First-principles data

Compound & System & Theory & Remark & Result \\
\hline
B6P(01-12)/AlGaN2(010) [wurtzite (10-10)] heterojunction & - & r²SCAN+rVV10 with HSE06 band edges & - & valence band lineup (B6P measured from AlGaN2) 0.85 eV; conduction band lineup (B6P measured from AlGaN2) -0.34 eV \\
arsenic impurity on the Si site at the C49 TiSi2(131)/Si(111) interface & 1.3×10¹⁴/cm² & HSE06 & an idealized interface; the same calculation in r2SCAN failed its lab check & change in n-type Schottky barrier height (doped − undoped) -0.23 eV \\
Ag2GeS3(110)/SiC(110) [F-43m] heterojunction & - & r²SCAN+rVV10 with HSE06 band edges & - & valence band lineup (Ag2GeS3 measured from SiC) 0.70 eV; conduction band lineup (Ag2GeS3 measured from SiC) 0.10 eV \\
GeH on PbI2 & - & r²SCAN+rVV10 & - & interlayer adhesion energy 6.59 meV/Å²; interfacial distance 2.855 Å; potential step due to the interface dipole 0.034 eV \\
cubic HfO2(111)/HfS2 monolayer interface & - & r²SCAN+rVV10 & this method missed its lab check & out-of-plane electronic dielectric constant of the film 4.93 \\
cubic BN(110)/hexagonal CdSe(11-20) heterojunction & - & r²SCAN+rVV10 with HSE06 band edges & - & valence band lineup (BN measured from CdSe) -1.40 eV; conduction band lineup (BN measured from CdSe) 2.94 eV \\
BaTiO3/PbSnO3 heterojunction on a (001) BaTiO3 substrate & - & a dielectric-dependent hybrid with spin–orbit coupling & this method failed a lab check: barrier for electrons & conduction band lineup (PbSnO3 measured from BaTiO3) 0.205 eV \\
GaOs/amorphous Al2O3 interface & - & r²SCAN & a learned potential made the glass; this method failed a lab check: effective work function on HfO₂ & effective gate work function φm,eff 4.063 eV \\
LaSc0.5In0.5O3/LaScO3 on LaSc0.5In0.5O3(001) & - & a dielectric-dependent hybrid with spin–orbit coupling & this method failed a lab check: barrier for electrons & conduction band lineup (LaScO3 measured from LaSc0.5In0.5O3) -0.327 eV \\
TiAl(001)/HfSiO4(100) interface & - & r²SCAN+rVV10 & this method failed a lab check: work of separation & work of interfacial separation 2.12 J m-2 \\
Ti3Al(10-10)/Ta2O5(100) interface & - & r²SCAN+rVV10 & - & shortest interatomic distance across the interface 1.96 Å; interface dipole potential step ΔV -1.11 eV \\
SiGe(110)/ilmenite-type CaSnO3(10-14) heterojunction & - & r²SCAN+rVV10 with HSE06 band edges & - & valence band lineup (SiGe measured from CaSnO3) 3.85 eV; conduction band lineup (SiGe measured from CaSnO3) 0.05 eV \\
MgPSe3(0001)/SrCuAs(10-12) interface & - & r²SCAN+rVV10 & - & work of interfacial separation 0.57 J m-2; shortest interatomic distance across the interface 2.46 Å; interface dipole potential step ΔV 0.93 eV \\
Cu2WS4(001)/BaSrTi2O6(110) [perovskite (100)] interface & - & r²SCAN+rVV10 & - & work of interfacial separation 0.46 J m-2; shortest interatomic distance across the interface 2.81 Å; interface dipole potential step ΔV -0.90 eV \\
Mo(110)–V-terminated V3Si(111) interface & - & r²SCAN+rVV10 & - & work of separation (WoS) 4.66 J m-2; metal–substrate work of adhesion Wa (not exceeding 2σ_metal) 4.66 J m-2; wetting angle θ 67 deg; film–substrate separation 1.88 Å \\
amorphous Al0.8Ga0.2O1.5 gate dielectric on MoSe2 monolayer & - & r²SCAN with hybrid band edges & a learned potential made the glass; this method failed its lab check & conduction band offset (Al0.8Ga0.2O1.5 relative to MoSe2) 1.09 eV; valence band offset (barrier for holes) 3.712 eV \\